Computed values

formula & symmetry & system & functional & result \\
\hline
Cr$_{2}$Y$_{2}$C$_{3}$ & C2/m & (001) plane strained biaxially by -1% & r²SCAN & d$_{max}$ from C to its first coordination shell 1.990 Å; strain perpendicular to the (001) plane 0.826 % \\
C5FeO5 & C2/c & at 2 GPa & HSE06+D3 & d$_{max}$ from C to its first coordination shell 1.146 Å; relative volume change -12.91 % \\
PtTbC$_{2}$ & Amm2 & ε_[100] = +2%, uniaxial & GGA-PBEsol & d$_{max}$ from C to its first coordination shell 1.371 Å; average transverse strain -0.197 % \\
C$_{4}$H$_{5}$BrN$_{2}$O & P$\bar{1}$ & (001) plane strained biaxially by -2% & HSE06+D3 & d$_{max}$ from C to its first coordination shell 1.471 Å \\
C$_{9}$H$_{5}$N & P$\bar{1}$ & at a pressure of 1 GPa & r2SCAN+D3(BJ) & d$_{max}$ from C to its first coordination shell 1.408 Å; relative volume change -7.666 % \\
C$_{2}$N$_{2}$S$_{2}$Se & Pnma & (001) plane strained biaxially by +3.6% & r2SCAN+D3(BJ) & d$_{max}$ from C to its first coordination shell 1.163 Å; strain perpendicular to the (001) plane -3.279 % \\
Ge$_{5}$C$_{7}$ & Cm & (001) plane strained biaxially by -2.4% & r²SCAN & d$_{max}$ from C to its first coordination shell 1.976 Å; strain perpendicular to the (001) plane 1.953 % \\
SnGeSi$_{7}$C$_{3}$ & Cm & (001) plane strained biaxially by -4.5% & r²SCAN & d$_{max}$ from C to its first coordination shell 2.117 Å; strain perpendicular to the (001) plane 3.220 % \\